Simulation summary

With r2SCAN+rVV10, we obtain for the reaction Si-O + H2 → Si-H + H-O of one molecule with one Si-O bond in amorphous HfSiO4 (at one 1.62 Å bond picked as typical, with the attacked Si bonded to 4 O, and the leaving O to 2 Si at an angle of 133° to the bond, in the product) (remark: a learned potential made the glass; other bonds change too) a Bader charge on the attacked Si atom of 3.12 e, a q_Bader(leaving O) of -1.45 e, a Bader charge on the attacking H atom of the molecule of -0.65 e and a Bader charge on the transferred H atom of 0.66 e.
With r2SCAN+rVV10, we obtain for the reaction Si-H + HF → Si-F + H2 of one molecule with one Si-H bond in hydrogenated amorphous silicon carbonitride (a-SiCN:H, 21 at.% H, Si46N32C26H28 cell) (at one 1.48 Å bond picked for a low product, with the attacked Si bonded to 1 H and 3 N, and the leaving H to 1 Si, in the product) (remark: the glass is a bond-switching model) a Bader charge on the attacked Si atom of 3.14 e and an AIM charge on the fluorine atom from the reactant molecule of -0.87 e.
With r2SCAN+rVV10, we obtain for the reaction Si-CH3 + NH3 → Si-NH2 + CH4 of one molecule with one Si-CH3 bond in amorphous carbon-doped silicon oxide (SiCOH) with a methyl/Si molar ratio of two thirds (represented by Si27C18O45H54) (at one 1.84 Å bond picked as typical, with the attacked Si bonded to 3 O and 1 C, and the leaving C to 3 H and 1 Si at angles of 109°, 111° and 113° to the bond, at the transition state) (remark: the glass is a bond-switching model) a Bader charge on the attacked Si atom of 3.19 e, a q_Bader(leaving C) of -0.51 e, an AIM charge on the nitrogen atom from the reactant molecule of -1.49 e and a Bader charge on the transferred H atom of 0.36 e.
With r2SCAN+rVV10, we obtain for the reaction Si-O + NH3 → Si-NH2 + H-O of one molecule with one Si-O bond in non-crystalline Al2SiO5 (at one 1.57 Å bond picked for a low transition state, with the attacked Si bonded to 4 O, and the leaving O to 1 Si and 1 Al at an angle of 147° to the bond, before the molecule comes) (remark: a learned potential made the glass) a Bader charge on the attacked Si atom of 3.24 e and a q_Bader(leaving O) of -1.62 e.
With r2SCAN+rVV10, we obtain for the reaction Si-O + NH3 → Si-NH2 + H-O of one molecule with one Si-O bond in fluorinated silicate glass (SiOF) containing 7 at.% F (Si36F8O68 cell) (at one 1.62 Å bond picked as typical, with the attacked Si bonded to 4 O, and the leaving O to 2 Si at an angle of 150° to the bond, in the product) (remark: the glass is a bond-switching model) a Bader charge on the attacked Si atom of 3.24 e, a q_Bader(leaving O) of -1.50 e, an AIM charge on the nitrogen atom from the reactant molecule of -1.65 e and a Bader charge on the transferred H atom of 0.66 e.
Calculations on the reaction Si-CH3 + H2O → Si-OH + CH4 of one molecule with one Si-CH3 bond in carbon-doped oxide (SiCOH) with one CH3 per Si (amorphous Si22C22O33H66 model) (at one 1.84 Å bond picked as typical, with the attacked Si bonded to 3 O and 1 C, and the leaving C to 3 H and 1 Si at angles of 109°, 111° and 113° to the bond, with the molecule beside it, before it reacts) with r2SCAN+rVV10 (remark: the glass is a bond-switching model) yield a Bader charge on the attacked Si atom of 3.15 e, a q_Bader(leaving C) of -0.80 e, an AIM charge on the oxygen atom from the reactant molecule of -1.31 e and a Bader charge on the transferred H atom of 0.64 e.
Calculations on the reaction Si-O + NH3 → Si-NH2 + H-O of one molecule with one Si-O bond in borophosphosilicate glass (Si28B6P4O75, B:P:Si = 3:2:14) (at one 1.61 Å bond picked as typical, with the attacked Si bonded to 4 O, and the leaving O to 2 Si at an angle of 139° to the bond, with the molecule beside it, before it reacts) with r2SCAN+rVV10 (remark: the glass is a bond-switching model) yield a Bader charge on the attacked Si atom of 3.27 e, a q_Bader(leaving O) of -1.63 e, an AIM charge on the nitrogen atom from the reactant molecule of -1.21 e and a Bader charge on the transferred H atom of 0.40 e.
Calculations on the reaction Si-N + HF → Si-F + H-N of one molecule with one Si-N bond in non-crystalline Si4O5N2 (at one 1.62 Å bond picked for a low transition state, with the attacked Si bonded to 4 N, and the leaving N to 2 Si at an angle of 142° to the bond, in the product) with r2SCAN+rVV10 (remark: a learned potential made the glass; the attacked bond doesn't fully break) yield a Bader charge on the attacked Si atom of 3.15 e, a q_Bader(leaving N) of -1.95 e, an AIM charge on the fluorine atom from the reactant molecule of -0.86 e and a Bader charge on the transferred H atom of 0.44 e.
Calculations on the reaction Si-O + H2O → Si-OH + H-O of one molecule with one Si-O bond in non-crystalline SiO2 (at one 1.63 Å bond picked as typical, with the attacked Si bonded to 4 O, and the leaving O to 2 Si at an angle of 142° to the bond, before the molecule comes) with r2SCAN+rVV10 (remark: a learned potential made the glass) yield a Bader charge on the attacked Si atom of 3.28 e and a q_Bader(leaving O) of -1.63 e.
Calculations on the reaction Si-O + NH3 → Si-NH2 + H-O of one molecule with one Si-O bond in OSG network (SiCOH) of composition Si32C16O48H32 whose bridging units are 25% CH2 (at one 1.62 Å bond picked for a low transition state, with the attacked Si bonded to 4 O, and the leaving O to 2 Si at an angle of 135° to the bond, at the transition state) with r2SCAN+rVV10 (remark: the glass is a bond-switching model) yield a Bader charge on the attacked Si atom of 3.23 e, a q_Bader(leaving O) of -1.53 e, an AIM charge on the nitrogen atom from the reactant molecule of -1.50 e and a Bader charge on the transferred H atom of 0.57 e.
With r2SCAN+rVV10, we obtain for the reaction Si-H + H2O → Si-OH + H2 of one molecule with one Si-H bond in hydrogenated amorphous silicon carbide (a-SiC:H, 42 at.% H, Si40C44H60 cell) (at one 1.48 Å bond picked as typical, with the attacked Si bonded to H at 1.48, C at 1.87, C at 1.89 and C at 1.90 Å, and the leaving H to 1 Si, before the molecule comes) (remark: the glass is a bond-switching model) a Bader charge on the attacked Si atom of 2.72 e and a q_Bader(leaving H) of -0.67 e.
Calculations on the reaction Si-O + H2O → Si-OH + H-O of one molecule with one Si-O bond in organosilicate glass (SiCOH) with one methyl group to three Si (modelled as Si30C10O55H30) (at one 1.6 Å bond picked as typical, with the attacked Si bonded to 4 O, and the leaving O to 2 Si at an angle of 164° to the bond, with the molecule beside it, before it reacts) with r2SCAN+rVV10 (remark: the glass is a bond-switching model) yield a Bader charge on the attacked Si atom of 3.28 e, a q_Bader(leaving O) of -1.64 e, an AIM charge on the oxygen atom from the reactant molecule of -1.26 e and a Bader charge on the transferred H atom of 0.64 e.